## antiferrodistortive STO, Re_Ti defect, charge +1, spin 1, about C1 symmetry, nucleus: O with 1 Ti at 1.91 Å, 1 Re at 2.00 Å and 2 Sr at 2.75 to 2.77 Å, 2.0 Å from the atom with the most spin
r2SCAN on HSE06 geometries results
remark: some of the distortion may be the host's own; in a test radical the isotropic part was over 25% off the all-electron value
¹⁷O isotropic hyperfine coupling constant: -2.28 MHz
¹⁷O anisotropic hfi parameter (A∥ − a)/2: 2.00 MHz

## amorphous mixed oxide of indium, gallium and zinc in the atomic proportions 3:2:1, O atom (bonded to 1 In and 2 Ga; 2.62 Å from the defect) at an O vacancy holding two H (charge 0; as two H on metals; the missing O was bonded to 1 In, 1 Ga and 1 Zn; nearest metals Ga at 1.8 Å, Zn at 1.9 Å, In at 2.2 Å, Ga at 3.2 Å and Ga at 3.5 Å)
r²SCAN results
remark: not checked against measurements; a learned potential made the glass; with the core hole its sign may differ
initial-state O 1s core-level shift (CLS) from the mean O binding energy in the defect-free film: 0.24 eV
change in the atom's initial-state O 1s binding energy on introducing the defect: 0.04 eV

## wurtzite ZnO(10-10) hydroxylated to 3.0 terminal and 3.0 bridging OH plus 3.0 adsorbed H2O per nm², Mo atom (in F6Mo; bonded to 6 F, and to O of the surface) of reacted MoF6 (turned into F6MoO (with O from the slab, on Zn)), θ = 0.75 nm⁻²
r2SCAN ΔSCF on r2SCAN+rVV10 geometries results
remark: not checked against measurements; other products may be lower; less sure for a transition metal in a compound
initial-state component of the Mo 3d5/2 binding energy shift with respect to Mo coordinated by 6 F atoms in gaseous MoF6: -3.19 eV

## amorphous In-Ga-O with In:Ga = 2:1, O atom (bonded to 2 In and 1 Ga; 2.99 Å from the defect) at an O vacancy (charge +2; the missing O was bonded to 4 In; nearest metals In at 2.3 Å, In at 2.4 Å, In at 2.5 Å, In at 2.8 Å and In at 3.0 Å)
LAK on r2SCAN geometries results
remark: such values missed their lab check; a learned potential made the glass
¹⁷O quadrupole coupling C_Q (eQV_zz/h): 4.65 MHz

## α-cristobalite SiO2(101) with 4.9 single silanols per nm², reaction Sn-O-H* + SiCl4 → Sn-O-SiCl3* + HCl (next cycle's ligand exchange; following O-H* + SnCl4 → O-SnCl3* + HCl and then O-SnCl3* + H2O → O-SnCl2(OH)* + HCl and then O-SnCl2(OH)* + H2O → O-SnCl(OH)2* + HCl and then O-SnCl(OH)2* + H2O → O-Sn(OH)3* + HCl; the grafted Sn is bonded to one O and one OH of the surface), 1.63 nm² cell
transition-state theory on rev-vdW-DF2//r2SCAN+rVV10 results
remark: r2SCAN+rVV10 missed its lab check on barriers; a higher saddle may lie on the way; the starting surface has a lower form
base-10 logarithm of the forward reaction rate constant (s⁻¹) from the adsorbed complex at 300 °C: 7.6
base-10 logarithm of the forward reaction rate constant (s⁻¹) from the adsorbed complex at 400 °C: 8.1

## HfSiO4 (I41/amd), Mn on Hf's site, charge 0, spin 3/2, about C2v symmetry, nucleus: O with 1 Si at 1.65 Å, 1 Mn at 1.92 Å and 1 Hf at 2.37 Å, 1.92 Å from the atom with the most spin, mean of 2 alike
DD-PBE0 on HSE06 geometries results
¹⁷O isotropic hyperfine coupling constant: 3.00 MHz
¹⁷O anisotropic hfi parameter (A∥ − a)/2: 3.19 MHz
¹⁷O quadrupole coupling constant: -5.45 MHz
spin-up minus spin-down electron count in the atom's Voronoi cell: -0.006 electrons

## aqueous cleavage of the Si-Si bond of SiH2(NH2)-SiH3 (a cluster model of silicon-rich nitride) by water, neat H₂O, 3 added explicit H₂O, associative route other than the lowest-lying one located
ωB97M-V/C-PCM//B3LYP-D4 results
remark: this method missed its lab check
free energy of activation ΔG_act (25 °C, max. rise from reactants or any prior minimum): 77.1 kJ mol⁻¹

## hydroxylated MgO(111) (13.1 bridging OH/nm²), O atom (in C5H5MgO3; bonded to 2 O) of the adsorbed product of the step O-Mg(C5H5)* + O3 → O-Mg(C5H5O3)* (earlier: MgCp2 binds at O-H and loses Cp as CpH), θ = 1.09 nm⁻²
HSE06 ΔSCF on r2SCAN+rVV10 geometries results
remark: its lab check passed, but had no case like this; the product may have lower forms; less sure, as electrons probably drifted into a level that the hole pulls down
binding energy Eb of the oxygen 1s level with respect to the vacuum level of the surface without adsorbates (calibrated to one measured line): 537.27 eV
O 1s chemical shift referenced to the substrate's own O 1s line: 5.18 eV

## non-crystalline HfO2 layer over a non-crystalline InGaZnO4 underlayer, Ga atom (bonded to 4 O at 1.80 to 1.90 Å; 2.4 Å from the defect's centre; 6.8 Å into the amorphous InGaZnO4 from the interface) at an O vacancy with added 2 H (charge +4; 5.5 Å into the amorphous InGaZnO4 from the interface) in a stack
HSE06 ΔSCF results
remark: atoms' shifts narrowly missed their lab check; one small model of the interface; includes a wider rearrangement of the stack; atoms move off their sites; the passivant doesn't stay bonded at the defect
ΔEB(Ga 2p) relative to the same atom in the defect-free system: 0.98 eV

## baddeleyite-type hafnia, H_i–Mg_Hf pair, M_tot = 1 μ_B at q = 0, M_tot = 0 μ_B at q = -1
HSE results
remark: one charge is never the lowest (negative U); the host also self-traps holes; from an extrapolated curve; such barriers missed their lab check, and real ones can be far lower
classical hole trapping barrier from configuration-coordinate potential energy curves, defect charge -1 before capture: 0.07 eV
ΔEb for h⁺ capture (Marcus), initial charge state -1: 0.10 eV

## amorphous In-Zn oxide (In:Zn = 1:5), O atom (bonded to 2 In and 2 Zn at 1.96 to 2.24 Å), defect-free, quenched sample 3
HSE06 on r2SCAN geometries results
remark: such values missed their lab check; a learned potential made the glass
¹⁷O quadrupole coupling C_Q (eQV_zz/h): 2.62 MHz

## β-phase Si3N4(0001) at coverages of 6.0 NH2 nm⁻² and 6.0 NH nm⁻², reaction N-H* + AlH3(NEtMe2) → N-AlH2(NEtMe2)* + H2 (first ligand exchange), computational cell spanning 1.50 nm^2
HSE06-D3(BJ)//r2SCAN+rVV10 with a CCSD(T) cluster correction results
remark: not checked against measurements
energy change on reactant adsorption (adsorbed minus separated): -0.84 eV
E(separated products) − E(separated reactants): -1.17 eV
reaction energy ΔE from non-interacting reactants to adsorbed products, desorption not included: -0.92 eV

## rutile SnO2, clean (110) surface, ordered monolayer of the phosphonic acid C11H26NO3P (R-PO(OH)2 → RPO3H* + H*, R = 11-aminoundecyl, H* on a surface anion), surface density 4.66 molecules per nm², 2 in each cell
rev-vdW-DF2 results
remark: this kind of calculation missed its lab check; sensitive to the slab's thickness; such tilts were far too large; not every molecule is bonded to the surface; a proton has passed between the heads, so the equation gives their average form
mean tilt angle θ of the tails relative to the surface normal: 36 degrees

## amorphous Ga-Zn oxide (Ga:Zn = 5:1), O atom (bonded to 3 Ga at 1.85 to 1.94 Å), defect-free, quenched sample 4
HSE06 on r2SCAN geometries results
remark: such values missed their lab check; a learned potential made the glass
¹⁷O quadrupole coupling C_Q (eQV_zz/h): 6.90 MHz

## ligand-exchange pathway from Ta(CH3)3Cl2 + SiCl(CH3)3 to Ta(CH3)2Cl3 + Si(CH3)4 in the gas phase
transition-state theory with Eckart tunneling on ωB97M-V//ωB97X-D3(BJ) results
remark: not checked against measurements
log₁₀[k∞(100 °C)/(cm³ molec⁻¹ s⁻¹)]: -39.2
log₁₀[k∞(200 °C)/(cm³ molec⁻¹ s⁻¹)]: -34.3
log₁₀[k∞(300 °C)/(cm³ molec⁻¹ s⁻¹)]: -31.0
log₁₀[k∞(400 °C)/(cm³ molec⁻¹ s⁻¹)]: -28.7

## HF2⁻ attack on Si(SiH3)3–Cl (molecular model of silicon after a halogen etch) in water with rupture of the Si–Cl bond, 3 additional explicit H₂O, etchant at 1 mol L⁻¹, associative reaction path
r2SCAN-D4/SMD//B3LYP-D4 results
remark: this method missed its lab check; no saddle was found, so a constrained structure stands in for it
G(TS2) − G(separated reactants) for the Si–Cl bond-breaking step at 25 °C: -7.1 kJ mol⁻¹

## near-interface C_O plus H in an a-SiO2/a-InGaZnO4 stack, within non-crystalline SiO2, 1.2 Å from interface no. 1
TASK results
remark: one site in one model; a metastable level in HSE06; the passivant doesn't stay bonded at the defect; the defect moves or rebonds away from this site; includes a wider rearrangement of the stack; an unsure charge correction; the same calculation in HSE06 missed its lab check
defect level (+5/+4) above EV of a-InGaZnO4: 1.98 eV

## aqueous conversion of [Sn(H3SiO4)(OH)4(H2O)]⁻ (octahedral, singlet, ligand bound by 1 O, protonated at O ×3) to [Sn(H3SiO4)(OH)4]⁻ (trigonal bipyramidal, singlet, ligand bound by 1 O, protonated at O ×3), balanced by liquid water; ligand, in any protonation state: silicate
LC-ωPBE-D3(BJ)/SMD//B3LYP-D4 with no outer waters results
remark: not checked against measurements
standard-state Gibbs free energy change (25 °C): 1.3 kJ mol⁻¹

## gaseous SiFBr, name: bromofluorosilylene
binary-encounter-Bethe (BEB) theory on G0W0 levels//ωB97X-D3(BJ) results
remark: this method missed its lab check
maximum total ionisation cross section by electron impact: 8.33 Å²

## cobalt disilicide (CoSi2) (Fm-3m), added Ga atom, on a Co site, having kicked out the Co atom
r²SCAN results
remark: probably only metastable against splitting into two defects
point-defect relaxation volume from a 192-site supercell calculation: 13.6 Å³
minimum interatomic distance between the defect atom and Co: 2.43 Å
Bader charge of the Ga defect atom: -0.29 e

## wurtzite gallium(III) nitride, Mg_Ga–Ca_Ga pair, charge 0, spin 1, about C1 symmetry, nucleus: N with 2 Ga at 1.93 Å, 1 Mg at 2.09 Å and 1 Ca at 2.23 Å, with the most spin
DD-PBE0 on HSE06 geometries results
isotropic ¹⁴N hfcc: 11.0 MHz
dipolar hyperfine coupling T of ¹⁴N (A∥ = A_iso + 2T): 17.7 MHz
¹⁴N quadrupole coupling constant e²qQ/h: 4.56 MHz
spin-up minus spin-down electron count in the atom's Voronoi cell: 0.761 electrons

## As monovacancy near the interface of Al2O3-capped, Ga-terminated GaAs(001), 4.7 Å into the GaAs from interface 1, the upper cation-terminated (001) face of GaAs against Al2O3, at a site bonded to 4 Ga, Fermi level at the VBM of GaAs, against grey As
r²SCAN results
remark: one site in one model; the defect moves or rebonds away from this site; not checked against measurements
formation energy of the defect with charge q = -2: 4.89 eV
formation energy of the defect with charge q = -3: 5.49 eV

## (CH3)2NNH2 on O/Mo(110) at an O precoverage of 10.7 atoms/nm², periodic surface cell of 1.12 square nanometres
rev-vdW-DF2 results
remark: the layer rearranges into a higher form than its reference, and a lower one may exist; the layer has a lower arrangement that the search missed
Bader net charge Q_ads: 0.21 e
change in surface work function after adsorption: -1.42 eV
largest harmonic frequency of the adsorbed species: 3321 cm-1

## aqueous [Ce(C6H4O2)2(C6H5O2)(OH)]³⁻, roughly octahedral, doublet, ligand bound by 5 phenolic O, protonated at phenolic O; ligand, in any protonation state: catecholate
B3LYP-D4/C-PCM with no outer waters results
r(O–H) for the most positive H: 1.011 Å
zero-point energy (ZPE): 729.4 kJ mol⁻¹
coordination number of the Ce center: 6

## cyclo[CCH(O)CH2CH2CCHCH2CH2]* → cyclo[CCH(O)CH2CH2CCHCHCH2]* + H* on Rh(100)
harmonic transition-state theory on optB88-vdW//rev-vdW-DF2 results
remark: the same calculation in rev-vdW-DF2 missed its lab check on barriers; the path may rise further; only an estimate, as no saddle converged
base-10 logarithm of the forward reaction rate constant in s⁻¹ at 200 °C: 9.7
base-10 logarithm of the forward reaction rate constant in s⁻¹ at 300 °C: 10.3
base-10 logarithm of the forward reaction rate constant in s⁻¹ at 400 °C: 10.6
log10(k_rev/s⁻¹) at 300 °C, per site at unit coverages: 4.6

## zincblende zinc(II) selenide (F-43m), Vac_Se–Li_Zn pair, charge -1, C3v symmetry, atom: the defect's Li, with 3 Se as neighbours
r²SCAN results
remark: the structure may be metastable in r2SCAN
on-site force constant along the stiffest axis (all other atoms fixed): 3.46 eV/Å²
second-largest eigenvalue of the single-atom Hessian (all other atoms frozen): 3.45 eV/Å²
minimum principal value of the onsite force-constant tensor Φii (all other atoms clamped): 1.10 eV/Å²

## gaseous InBr3(C2H4), name: tribromo(ethylene)indium
binary-encounter-Bethe (BEB) theory on G0W0 levels//ωB97X-D3(BJ) results
remark: not checked against measurements
⟨σ_ion v⟩ for Maxwellian electrons at kT_e = 2 eV: 6.9e-16 m³/s
⟨σ_ion v⟩ for Maxwellian electrons at kT_e = 3 eV: 5.7e-15 m³/s
⟨σ_ion v⟩ for Maxwellian electrons at kT_e = 5 eV: 3.6e-14 m³/s
⟨σ_ion v⟩ for Maxwellian electrons at kT_e = 10 eV: 1.7e-13 m³/s

## amorphous In-Ga-O with In:Ga = 1:5, O atom (bonded to 3 Ga at 1.81 to 1.98 Å), quenched sample no. 6, free of defects
HSE06 on r2SCAN geometries results
remark: such values missed their lab check; a learned potential made the glass
¹⁷O quadrupole coupling C_Q (eQV_zz/h): 4.89 MHz

## NiSi2 (Fm-3m), Na on Ni's site
r²SCAN results
net Bader charge of sodium: 0.70 e
μ(Na): 0 μB
trace of the relaxation volume tensor: 19.9 Å³
minimum Na-Si distance: 2.52 Å

## a Si dangling bond (backed by one Ge, one O and one Si) near the interface of HfO2/SiO2 on Si0.5Ge0.5(001) strained to Si, 0.7 Å into the Si0.5Ge0.5 from interface 1, the upper (001) face of Si0.5Ge0.5 against SiO2, total charge 0, reaction: among the atoms of Si• + H2S, a step that breaks Ge-Si, Hf-S and S-H and forms Si-H and Si-S
HSE results
remark: one path at one site in one model; a more direct path may be much lower; not checked against measurements
transition-state energy relative to the isolated neutral dangling bond and gas-phase H2S: 1.22 eV

## OH-terminated amorphous InGaZnO4 (6.9 OH nm⁻²), O atom (in C4H11O3Si; bonded to C and Si; accepting an H bond from O) of the adsorbed product of the step O-Si(OEt)3* + H2O → O-Si(OH)(OEt)2* + EtOH (earlier: Si(OEt)4 binds at O-H and loses OEt as EtOH), θ = 0.86 nm⁻²
r2SCAN+rVV10 results
remark: one small patch, and a learned potential made the glass; the surface is metastable, as it has a lower form; the product may have lower forms
bonded O–C distance: 1.43 Å
bonded O–Si distance: 1.64 Å
H-to-acceptor distance in the hydrogen bond received from oxygen: 1.98 Å
vertical offset Δz from the highest non-H atom of the pre-adsorption surface: 1.0 Å

## c-silicon, Te_Si–B_Si pair, M_tot = 0 μ_B at q = +1, M_tot = 1 μ_B at q = 0
r²SCAN results
remark: depends on the cell's size; such values missed their lab check
FWHM at 0 K of the luminescence from hole capture by a centre of charge 0: 0.07 eV